{"compound": "FrAlO2", "space_group": "Fd-3m", "method": "PET-MAD-S 1.6+D3(BJ) (machine-learned potential)", "wavenumber of the lowest-lying optical phonon at the Brillouin zone centre (negative if imaginary) [cm-1]": 95.66}
{"compound": "tetragonal Mg2La2Pd", "space_group": "I4/mmm", "system": "-1.5% isotropic strain within the (001) plane", "method": "DFT-HSE06", "wavenumber of the lowest-lying optical phonon at the Brillouin zone centre (negative if imaginary) [cm-1]": 52.05}
{"compound": "AgBO2", "space_group": "C2/m", "method": "DFT-HSE06", "wavenumber of the lowest-lying optical phonon at the Brillouin zone centre (negative if imaginary) [cm-1]": 73.17}
{"compound": "rhombohedral In3Ga2Al2P7", "space_group": "R3m", "method": "DFT-PBEsol", "wavenumber of the lowest-lying optical phonon at the Brillouin zone centre (negative if imaginary) [cm-1]": 35.52}
{"compound": "Al4Se3S", "space_group": "Cm", "method": "rVV10", "wavenumber of the lowest-lying optical phonon at the Brillouin zone centre (negative if imaginary) [cm-1]": 67.42}
{"compound": "monoclinic Ca2HfZrSbP3", "space_group": "Pm", "system": "+0.5% isotropic strain within the (001) plane", "method": "PET-MAD-S 1.6 (machine-learned potential)", "wavenumber of the lowest-lying optical phonon at the Brillouin zone centre (negative if imaginary) [cm-1]": 69.68}
{"compound": "hexagonal TaZnNi", "space_group": "P6_3/mmc", "method": "DFT-HSE06", "wavenumber of the lowest-lying optical phonon at the Brillouin zone centre (negative if imaginary) [cm-1]": 85.07}
{"compound": "tetragonal Ba2Sc2O5", "space_group": "P4/mmm", "system": "at 3 gigapascals", "method": "DFT-HSE06", "wavenumber of the lowest-lying optical phonon at the Brillouin zone centre (negative if imaginary) [cm-1]": 80.70}
{"compound": "hexagonal ZrN", "space_group": "P-62m", "system": "+1.2% isotropic strain within the (0001) plane", "method": "PET-OMAD-S (machine-learned potential)", "wavenumber of the lowest-lying optical phonon at the Brillouin zone centre (negative if imaginary) [cm-1]": 157.1}
{"compound": "tetragonal Y2CuZnSb2O2", "space_group": "P-4m2", "method": "DFT-PBEsol", "wavenumber of the lowest-lying optical phonon at the Brillouin zone centre (negative if imaginary) [cm-1]": 60.39}
{"compound": "LiZn2ScSe4", "space_group": "I-42m", "system": "on the lattice of LiZn2GaSe4", "method": "HISS", "wavenumber of the lowest-lying optical phonon at the Brillouin zone centre (negative if imaginary) [cm-1]": 67.99}
{"compound": "KLiNb2O6", "space_group": "R3m", "method": "r²SCAN+D3(BJ)-ATM", "wavenumber of the lowest-lying optical phonon at the Brillouin zone centre (negative if imaginary) [cm-1]": -66.84, "mean clamped-ion dielectric constant": 4.673, "isotropically averaged refractive index n(λ → ∞)": 2.162, "birefringence Δn (ne − no)": -0.118}